Computed values

free-standing ZrO2 slab (parent phase: tetragonal P42/nmc, orientation: (110), cation layers: 8), Miller indices refer to a 3.6 × 3.6 × 5.2 Å cell, 2 O per 26 Å² cell on each surface replaced by 2 F each
functional: r²SCAN+rVV10
remark: not checked against measurements; it may have no barrier to the lower form; only metastable
surface stress f along the 5.08 Å cell axis (f > 0 for tension): -0.36 N/m
in-plane surface stress normal to the 5.08 Å lattice vector (positive = tensile): -3.92 N/m
unsigned shear surface stress along the cell's 5.08 Å side: 0.01 N/m